DFT results

Yb-doped wurtzite GaN with Yb on 33.3% of cation sites, no applied stress, one SQS realization with cell contents Ga₃₂Yb₁₆N₄₈
functional: DFT-PBEsol
remark: not checked against measurements
static dielectric constant in the c-plane, strain-clamped: 11.19
c-axis static dielectric constant, strain-clamped: 14.08